At the DFT (r2SCAN) level, Mn at the Σ11 [1-10] symmetric tilt grain boundary with (113) boundary plane in fcc Cu (Cu-site substitution, solute areal density 3.14 nm⁻²) shows a min. Mn-Cu interatomic distance, d_min of 2.55 Å, a Bader partial charge on the Mn solute of 0.72 e, an expansion normal to the boundary relative to the clean boundary of 0.08 Å and a local magnetic moment on the Mn solute of 3.98 Bohr magnetons.